According to PBEsol, LiYTe2 (I41/amd) has a bulk modulus B_0 of 41 GPa.
At the PBEsol level, tetragonal CaCoSn (No. 129) shows a bulk modulus B_0 of 57 GPa.
According to PBEsol, Sc3S2 (R-3m) has a bulk modulus B_0 of 89 GPa.
At the PBEsol level, tetragonal Zr3HfCN3 (No. 99) shows a bulk modulus B_0 of 264 GPa.
According to PBEsol, cubic TaAlCu4 (No. 216) has a bulk modulus B_0 of 175 GPa.
At the HSE06 level, cubic PtPb2 (No. 225) shows a bulk modulus B_0 of 80 GPa.
At the rVV10 level, triclinic H2InF5 (No. 1) shows a bulk modulus B_0 of 29 GPa.
According to PBEsol, rhombohedral V2MoN3 (No. 155) has a bulk modulus B_0 of 369 GPa.
According to PET-OMat-S (machine-learned potential), tetragonal lithium orthoarsenate (No. 121) has a bulk modulus B_0 of 66 GPa.
At the LDA level, orthorhombic GaAl2P2N (No. 44) shows a bulk modulus B_0 of 115 GPa.
According to LDA, YZrB4 (P6/mmm) has a bulk modulus B_0 of 219 GPa.
At the PBEsol level, tetragonal MgLa2InN (No. 123) shows a bulk modulus B_0 of 73 GPa.